Calculated properties

NiTh in Pnma, no. 62
functional: r²SCAN
remark: metallic, and in good metals electrons carry most of the heat
ratio of bulk modulus to shear modulus: 4.45
longitudinal sound velocity: 3.09 km s⁻¹
transverse sound velocity: 1.29 km s⁻¹
Debye-averaged speed of sound: 1.45 km s⁻¹
Debye temperature θD: 156 K
minimum lattice thermal conductivity: 0.41 W/mK

MoInO4 in P21/c, no. 14
functional: r²SCAN+U
ratio of bulk modulus to shear modulus: 2.54
longitudinal sound velocity: 6.43 km s⁻¹
transverse sound velocity: 3.26 km s⁻¹
Debye-averaged speed of sound: 3.66 km s⁻¹
Debye temperature θD: 475 K
minimum lattice thermal conductivity: 1.4 W/mK